DFT results

Crystal	Space group	System	Functional	Remark	Result
cubic CsLaTa₂O₆	Fm3̄m	-	AM05	-	density of states within about 0.2 eV of the Fermi energy 0.301 states/eV per atom
monoclinic Sr₂Pt₆Si	C2/m	uniaxial [100] strain of -1.5%	GGA-PBEsol	-	density of states within about 0.2 eV of the Fermi energy 0.340 states/eV per atom; strain energy per atom 2.302 meV atom⁻¹; σ (uniaxial, tension positive) -2.627 GPa
tetragonal Cs₂WOBr₅	I4mm	-	BEEF-vdW	doubtful: a missing or small moment may come from starting with too little spin, or none	density of states within about 0.2 eV of the Fermi energy 0.476 states/eV per atom
tetragonal TiSi	P4/mmm	constrained to the TiAl lattice	SG4	doubtful	density of states within about 0.2 eV of the Fermi energy 0.627 states/eV per atom
tetragonal V₃Cr₅	P4/mmm	+2% equibiaxial strain in (110)	GGA-PBEsol	-	density of states within about 0.2 eV of the Fermi energy 0.622 states/eV per atom; strain energy per atom 10.09 meV atom⁻¹; half-trace of the in-plane stress tensor (compression negative) 6.899 GPa
SrHgAs	P-6m2	-	vdW-DF	-	density of states within about 0.2 eV of the Fermi energy 0.735 states/eV per atom; mean Fermi speed 4.382 10⁵ m/s
cubic Ti₆Al₂C	Fm3̄m	-	GGA-PBEsol	-	density of states within about 0.2 eV of the Fermi energy 1.256 states/eV per atom; spin polarization near the Fermi level -29.94 %; maximum local spin moment 0.172 Bohr magnetons
Ba6IrO	P-31m	-	GGA-PBEsol	-	density of states within about 0.2 eV of the Fermi energy 0.930 states/eV per atom; G_VRH 5.35 GPa; E_Hill 14.06 GPa; C11 20.93 GPa; C12 5.48 GPa; C13 5.12 GPa
monoclinic Ta₃Si₅Ge	C2	-	GGA-PBEsol	-	density of states within about 0.2 eV of the Fermi energy 0.370 states/eV per atom; G_VRH 146.1 GPa; E_Hill 349.5 GPa; VRH Poisson's ratio 0.196; longitudinal sound speed in the polycrystalline material 6.350 km/s; polycrystalline transverse sound velocity 3.903 km/s
tetragonal Ag₂NiAu	P4/mmm	3 GPa	TPSS	doubtful: the average over energy may be far from the value at the Fermi level itself, and can even change the other way	density of states within about 0.2 eV of the Fermi energy 0.618 states/eV per atom
orthorhombic NbWRu₂Rh₂	Imm2	constrained to the NbWRu₂Co₂ lattice	GGA-PBEsol	-	density of states within about 0.2 eV of the Fermi energy 1.088 states/eV per atom
rhombohedral TaV₂C₂	R3̄m	-	GGA-PBEsol	-	density of states within about 0.2 eV of the Fermi energy 0.521 states/eV per atom
tetragonal Pb₂ZnSnTe₄	P4/mmm	1 GPa	HSE	-	density of states within about 0.2 eV of the Fermi energy 0.083 states/eV per atom
tetragonal SiTe₂	I4/mcm	3 GPa	BEEF-vdW	-	density of states within about 0.2 eV of the Fermi energy 0.410 states/eV per atom
tetragonal LaNi₂GeSb	P4/nmm	-	r²SCAN	-	density of states within about 0.2 eV of the Fermi energy 0.468 states/eV per atom
rhombohedral Ti₄IrNi₃	R3̄m	+0.8% equibiaxial strain in (0001)	SOGGA	-	density of states within about 0.2 eV of the Fermi energy 1.233 states/eV per atom; strain energy per atom 1.242 meV atom⁻¹; half-trace of the in-plane stress tensor (compression negative) 2.170 GPa
tetragonal FeCoPd₆	P4/mmm	-	DFT-LDA	-	density of states within about 0.2 eV of the Fermi energy 1.454 states/eV per atom; spin polarization near the Fermi level -60.54 %; maximum local spin moment 3.094 Bohr magnetons
Sc5PdZn4	P4/mmm	-	GGA-PBEsol	-	density of states within about 0.2 eV of the Fermi energy 0.880 states/eV per atom
tetragonal MoIr₃Pt₄	I4/mmm	constrained to the MoCo₃Pt₄ lattice	GGA-PBEsol	-	density of states within about 0.2 eV of the Fermi energy 1.025 states/eV per atom
rhombohedral NbS₂	R3m	-	HSE06+D3(BJ)	-	density of states within about 0.2 eV of the Fermi energy 0.454 states/eV per atom
hexagonal UPdSn	P6/mmm	-	optB86b-vdW	doubtful: the average over energy may be far from the value at the Fermi level itself, and can even change the other way	density of states within about 0.2 eV of the Fermi energy 1.801 states/eV per atom
Ta5W3	R32	+2% uniaxial strain along [0001], other dimensions held	vdW-DF-C09	-	density of states within about 0.2 eV of the Fermi energy 1.112 states/eV per atom
monoclinic Ni₃AgSn₃	Cm	-	HSE	-	density of states within about 0.2 eV of the Fermi energy 0.362 states/eV per atom
hexagonal Ti₄SnSiC₂	P6̄m2	-	r²SCAN	-	density of states within about 0.2 eV of the Fermi energy 0.395 states/eV per atom
CsNbCl3	P63/mmc	on the lattice of CsVCl3	PBEsol+SOC	doubtful: the k-mesh, or the interpolation on it, may be too coarse	density of states within about 0.2 eV of the Fermi energy 0.606 states/eV per atom
La3ZnO	Pm-3m	-	HSE	-	density of states within about 0.2 eV of the Fermi energy 0.470 states/eV per atom
Rh3ReAs4	Pm	-1% biaxial strain in the (001) plane	GGA-PBEsol	-	density of states within about 0.2 eV of the Fermi energy 0.518 states/eV per atom; strain energy per atom 2.506 meV atom⁻¹; half-trace of the in-plane stress tensor (compression negative) -2.728 GPa
In3GaN4	Pm-3m	-	r²SCAN	-	density of states within about 0.2 eV of the Fermi energy 0.203 states/eV per atom; G_VRH 112.7 GPa; E_Hill 282.7 GPa; C11 297.9 GPa; C12 138.9 GPa; C44 142.4 GPa
FeTi2BiO6	I4mm	-	GGA-PBEsol	-	density of states within about 0.2 eV of the Fermi energy 0.548 states/eV per atom; spin polarization near the Fermi level -56.70 %; maximum local spin moment 3.335 Bohr magnetons
tetragonal SmFe₂C₂	I4/mmm	-1.5% equibiaxial strain in (100)	v2-sregTM	-	density of states within about 0.2 eV of the Fermi energy 1.102 states/eV per atom; spin polarization near the Fermi level 54.22 %; maximum local spin moment 5.303 Bohr magnetons
Y2Sc2BiSe3	Cmmm	-	r²SCAN	-	density of states within about 0.2 eV of the Fermi energy 0.478 states/eV per atom
orthorhombic Mg₂AlSi₂	Immm	uniaxial [010] strain of +0.8%	r2SCAN+D3(BJ)	-	density of states within about 0.2 eV of the Fermi energy 0.309 states/eV per atom; strain energy per atom 0.729 meV atom⁻¹; σ (uniaxial, tension positive) 1.545 GPa